Computed values

orthorhombic CaZn₃Cu₂ (Cmmm) was studied in GGA-PBEsol, where its average distance d_avg from Zn to the 6 nearest atoms equals 2.562 Å. Neutral As on the P site in trigonal Al₃PAs₂ (P3m1) (24 atoms per supercell, pure elements as reference) was studied in PBEsol+D3(BJ) (remark: doubtful: it includes the strain energy of another functional's geometry), where its defect formation energy equals 0.16 eV. Within r²SCAN, triclinic KLi₃PbO₄ (P1̄) is found to have a static relative permittivity of 9.7. The (010) surface of Al4P3As (Cm) (9.8 Å film) was studied in HSE06@PBE, where its E_vac − E_CBM equals 4.34 eV. Within MS2, the (110) B3 AlAs surface (4.0 Å thin film) is found to have an ionisation energy of 5.95 eV. Measurements on AlAs (F-43m) find an ionisation energy of 6 eV. Within r²SCAN, a neutral Co vacancy in beta-CoAl (32-atom simulation cell, Co-rich chemical potentials) is found to have a defect formation energy of 1.37 eV. A neutral F interstitial defect in α-LiAlO₂ (biaxially strained by -0.75% in the (0001) plane ({111} in cubic notation), cell of 28 atoms, elemental reference states) was studied in r2SCAN+D4 (remark: doubtful: it includes the strain energy of another functional's geometry), where its defect formation energy equals 2.27 eV. A neutral O vacancy (site 2 of 6) in orthorhombic ordered Hf₀.₇₅Zr₀.₂₅O₂ (Pmm2) (24-atom simulation cell) was studied in GGA-PBE, where its largest displacement of a host atom equals 0.111 Å.